First-principles data

| compound | space group | method | remark | result | observed |
|---|---|---|---|---|---|
| Cu5Al | P-62m | DFT-r2SCAN | - | net moment 0.00 μB per atom | - |
| orthorhombic Lu₁₅Ga₅Sn₄ | Cmcm | DFT-r2SCAN | - | volume 24.9 Å³ per atom | - |
| tetragonal YHf₂Re₆ | I4₁/amd | DFT-r2SCAN | - | density 16.40 g/cm³; energy above competing phases 62 meV/atom; cohesive energy 7.21 eV/atom; states at Fermi level 0.97 per eV per atom | - |
| thortveitite-type In₂Si₂O₇ | - | HSE06 with spin-orbit coupling where it matters, at 300 K | - | density-of-states mass of the electrons in HSE06 0.38 mₑ | - |
| orthorhombic Cs₃Li₂CuSeS₂(001) surface | Pmmn | HSE06, as a correction to r²SCAN+rVV10 | - | ionisation energy by HSE06 1.66 eV; electron affinity by HSE06 at the most stable face -0.87 eV | - |
| orthorhombic Ni₂Pt₉CuZn₃Al(001) surface | Pmmm | DFT-r2SCAN | - | surface energy 1.77 J/m² | - |
| orthorhombic Gd₇AlTaV₇O₃₂ | Fmm2 | DFT-HSE06 | the magnetic order is undecided | net moment 0.15 μB per atom | - |
| tetragonal NaCa₃SiS₃ | P-42m | DFT-r2SCAN | - | bulk modulus 47 GPa | - |
| B2ONF | Cmcm | r²SCAN+rVV10 | - | calculated band gap 5.77 eV | - |
| Hf15RuO32 | P1 | DFT-HSE06 | - | calculated band gap with spin-orbit coupling 2.28 eV | - |
| triclinic Sc₅AsS₆ | P1 | DFT-r2SCAN | - | density 3.19 g/cm³; energy above competing phases 33 meV/atom; cohesive energy 5.46 eV/atom | - |
| cubic Y₂Si₂O₇ | Fd-3m | DFT-r2SCAN | - | density 5.17 g/cm³; cohesive energy 6.76 eV/atom | Y2Si2O7 (phase not stated): density = 4.06 g/cm³ |
| cubic La₂Th₂O₇(211) surface | Fd-3m | r²SCAN+rVV10 | - | surface energy 1.40 J/m² | - |
| tetragonal RaTiO₃(110) surface | P4mm | r²SCAN+rVV10 | - | surface energy 1.22 J/m² | - |
| trigonal La₂Bi₃RhTe₉ | P31m | DFT-HSE06 | - | calculated least direct gap 1.13 eV | - |
| triclinic Lu₃V₈PO₂₄ | P1 | DFT-HSE06 | - | volume 11.2 Å³ per atom | - |
| triclinic Cr₂O₂(TeO₃) | P-1 | DFT-r2SCAN | - | density 5.20 g/cm³; energy above competing phases 58 meV/atom; cohesive energy 4.79 eV/atom | - |
| monoclinic double perovskite Sr₂YNbO₆ | - | DFT-PBEsol | - | density 5.43 g/cm³; energy above competing phases -27 meV/atom | - |
| orthorhombic KCuZrS₃ | Cmcm | DFT-r2SCAN | - | energy of formation -1.50 eV per atom | - |
| cubic Ta₂MoOs | Fm-3m | DFT-r2SCAN | - | mean energy of a set of vacancies 2.65 eV | - |
| hexagonal Si₄O₇Te | P-62c | DFT-r2SCAN | with most of the surface rearranged | mean surface energy of the equilibrium shape 0.82 J/m²; flatness of the equilibrium shape 1; elongation of the equilibrium shape 1.7; formation energy of a 5 nm particle -2.451 eV per atom | - |
| monoclinic Ca₅Mg₄V₆O₂₄(13-1) surface | C2 | DFT-r2SCAN | - | surface energy 0.85 J/m² | - |
| orthorhombic TiNb₃Re₂B₄ | Pmm2 | DFT-r2SCAN | - | shear modulus 136 GPa; Young's modulus 350 GPa | - |
| Heusler Ru₂TiGa | Fm-3m | DFT-r2SCAN | - | net moment 0.00 μB per atom | - |